Task: estimate the RPBE//r2SCAN+rVV10 result for a neutral Sb atom on N's site in H-covered (0001) surface of GaN (0.75 ML H coverage, 1.05 nm² surface cell) (remark: r2SCAN+rVV10 missed its lab check; includes a rearrangement of the surface; other bonds change too).
Answer: segregation energy from the sixth atomic layer to the second atomic layer (negative if favourable) -5.47 eV